First-principles data

SnAg<sub>2</sub>Au<sub>3</sub> in C2/m by LDA → theoretical band gap 0.0 eV
NbAs in P6<sub>3</sub>mc by rVV10 (remark: doubtful) → density of states within about 0.2 eV of the Fermi level 0.628 states/eV per atom